DFT results

Q: What does r²SCAN give for D022 TaGa3?
A: The density of states within about 0.2 eV of the Fermi level is 0.149 states/eV per atom.

Q: What does GGA-PBEsol give for orthorhombic Fe4O3F5 (space group Amm2) (uniaxial strain ∥ [010]: -1.5%)?
A: The net magnetic moment is 0.03 μB per atom.

Q: What does r²SCAN give for TiSiC2 (space group P3m1)?
A: The formation energy is -0.30 eV per atom.

Task: estimate the GGA-PBE result for cubic Rb4SnS4 (space group P-43m).
Answer: formation energy -0.96 eV per atom